Simulation summary

cubic Cs3AlF6 (+1% uniaxial strain along [110]) was studied in PBE0@PBE, where its calculated band gap E_g equals 9.57 eV.